Simulation summary

Ca3MgN (Pm-3m) by PBEsol -> formation energy -0.5 eV atom⁻¹
AgCuIn2Te4 (Pm), SL with (m, n) = (2, 2) by PBEsol -> formation energy -0.2 eV atom⁻¹
Gd4BiSbO4 (P4/mmm), 1 + 1 superlattice by HSE06 -> formation energy -2.8 eV atom⁻¹
Au2CdSc4Tl (P4/mmm), SL with (m, n) = (1, 1) by r²SCAN -> formation energy -0.6 eV atom⁻¹
AgLa4MgPb2 (P4/nmm), SL with (m, n) = (2, 2) by r²SCAN -> formation energy -0.5 eV atom⁻¹
Zn2Sn2Ge2P2BiAs (P1), 2 + 2 superlattice by PBEsol -> formation energy 0.0 eV atom⁻¹
CNbTi (P-3m1), SL with (m, n) = (2, 2) by r2SCAN+SOC (remark: doubtful: it includes the strain energy of another functional's geometry) -> formation energy -0.7 eV atom⁻¹
GeHf (Pnma) by optB88-vdW (remark: doubtful: it includes the strain energy of another functional's geometry) -> formation energy -0.6 eV atom⁻¹
HInSe (Pm) by MS0 (remark: doubtful: it includes the strain energy of another functional's geometry) -> formation energy -0.4 eV atom⁻¹
CsGeI3 (R3m) by LAK (remark: doubtful: it includes the strain energy of another functional's geometry) -> formation energy -1.0 eV atom⁻¹
CuRhZr2 (Cmmm), SL with (m, n) = (1, 1) by r²SCAN (remark: doubtful: it includes the strain energy of another functional's geometry) -> formation energy -0.5 eV atom⁻¹
Rb2Al2BiAsH2 (Pm), 1 + 1 superlattice by HSE06 -> formation energy -0.4 eV atom⁻¹
SSeY (Pmmn), SL with (m, n) = (2, 2) by r2SCAN-L (remark: doubtful: it includes the strain energy of another functional's geometry) -> formation energy -1.8 eV atom⁻¹
Hf2C (Fd-3m) by MS-PBEl (remark: doubtful: it includes the strain energy of another functional's geometry) -> formation energy -0.7 eV atom⁻¹
AgAuO4P2 (Pm), SL with (m, n) = (1, 1) by RPA@r2SCAN -> formation energy -1.1 eV atom⁻¹
tungsten dioxide (WO2) (Pnma) by vdW-DF-C09 (remark: doubtful: it includes the strain energy of another functional's geometry) -> formation energy -1.9 eV atom⁻¹ [lab value: WO2 (monoclinic, P21/c): formation enthalpy -590 kJ/mol]
CrFeCoRu (Pmm2), 4 + 4 superlattice by PBEsol (remark: doubtful) -> formation energy 0.1 eV atom⁻¹
Hf2CSe (R3m) by PBEsol -> formation energy -1.2 eV atom⁻¹
CdPb2S4Sn (P2/m) by SOGGA -> formation energy -0.5 eV atom⁻¹
Ir3Ni2Pt (P3m1) by PBEsol -> formation energy 0.1 eV atom⁻¹
FeMn2Mo2 (P4/m), SL with (m, n) = (1, 1) by rMS-RPBEl (remark: doubtful: it includes the strain energy of another functional's geometry) -> formation energy 0.2 eV atom⁻¹
Co2FeRuSc8 (P21212), SL with (m, n) = (2, 2) by rVV10 (remark: doubtful: it includes the strain energy of another functional's geometry) -> formation energy -0.3 eV atom⁻¹
Au2In3 (P-3m1) by LAK (remark: doubtful: it includes the strain energy of another functional's geometry) -> formation energy -0.2 eV atom⁻¹
Al3Nb2Pt3 (Pmmm), SL with (m, n) = (1, 1) by r2SCAN+SOC (remark: doubtful: it includes the strain energy of another functional's geometry) -> formation energy -0.6 eV atom⁻¹
AgCuSc2 (Cmcm) by MACE-MPA-0 (machine-learned potential) -> formation energy -0.3 eV atom⁻¹
V6GaNi (P-4m2), 2 + 2 superlattice by PBEsol -> formation energy -0.2 eV atom⁻¹
Zn2Si (Fm-3m) by WC (remark: doubtful: it includes the strain energy of another functional's geometry) -> formation energy 0.1 eV atom⁻¹
C15 TaV2 (Fd-3m) by PET-MAD-S 1.6 (machine-learned potential) -> formation energy -0.1 eV atom⁻¹
AgAsIn3SbSe2 (Pmm2), SL with (m, n) = (1, 1) by PET-OMAD-S (machine-learned potential) -> formation energy -0.2 eV atom⁻¹
Sc2HfTiRu2Co2 (P4mm), 1 + 1 superlattice by AM05 (remark: doubtful: it includes the strain energy of another functional's geometry) -> formation energy -0.5 eV atom⁻¹
CoGe2V (P4/nmm) by HSE06 -> formation energy 0.0 eV atom⁻¹
Au2Cu3Zn3 (Pmmn), SL with (m, n) = (2, 2) by PBEsol -> formation energy -0.1 eV atom⁻¹